{"compound": "In3P2As", "space_group": "I-4m2, #119", "method": "HSE06@PBE", "calculated energy band gap [eV]": 0.97}
{"compound": "rock-salt PbSe", "system": "(110) surface plane, 17.6 Å thick", "measured": "bulk PbSe (NaCl type, Fm-3m): band gap 0.26 eV (at L)", "method": "rSCAN", "calculated energy band gap [eV]": 1.05}